Simulation summary

DFT (PBEsol) predicts that a (010)-oriented iron diantimonide surface (Pnnm, No. 58) (film thickness 9.7 Å) has an average distance from each atom to its closest neighbor of 2.523 Å, a slab thickness between the outermost nuclei of 8.488 Å and a min. internuclear distance of 2.508 Å.

r2SCAN meta-GGA gives Sc3Zn2Ga (P4/mmm, No. 123) a D(E) averaged from about 0.4 eV below to about 0.4 eV above EF of 0.643 states/eV per atom.

r2SCAN meta-GGA gives cubic Laves phase TiCo2 a D(E) averaged from about 0.4 eV below to about 0.4 eV above EF of 1.323 states/eV per atom.

r2SCAN meta-GGA predicts that a neutral missing phosphorus atom in Sc4PS4 (I4/m, No. 87) (36-atom host supercell, chemical potentials taken from the elemental phases) has a formation energy of 3.1 eV.

HISS gives ordered Ga0.2Al0.8N (Immm, No. 71) a calculated band gap of 5.4 eV.

DFT (PBEsol) predicts that a bismuth-on-tin substitution (site 4 of 6) in AuCuInSn3 (P3m1, No. 156) (1/18 substitution) has a D(E) averaged from about 0.4 eV below to about 0.4 eV above EF of 0.388 states/eV per atom.

DFT (PBEsol) gives a (001)-oriented film of indium vanadate (~7 Å thick, outermost O replaced by S) a net magnetization of 0.1 Bohr magnetons per atom.

r2SCAN+SOC predicts that Li substituting for Mg in Mg3RhPd2Ga3 (P-62m) (1 in 9) has a D(E) averaged from about 0.4 eV below to about 0.4 eV above EF of 0.393 states/eV per atom.